[r²SCAN+U] Mg3FeSi2O8 (#14): nearest neighbours (Si–O) = 1.62 Å, nearest neighbours (Mg–O) = 2.04 Å, nearest neighbours (Fe–O) = 2.11 Å
[r²SCAN] MgCuH3 (#40): nearest neighbours (Cu–H) = 1.60 Å, nearest neighbours (Mg–H) = 1.91 Å
[r²SCAN+rVV10] NaTlAgCl3 (#11): nearest neighbours (Ag–Cl) = 2.54 Å, nearest neighbours (Na–Cl) = 2.72 Å, nearest neighbours (Tl–Cl) = 3.04 Å
[r²SCAN+rVV10] Ag2Br2Cl (#15): nearest neighbours (Ag–Cl) = 2.58 Å, nearest neighbours (Ag–Br) = 2.69 Å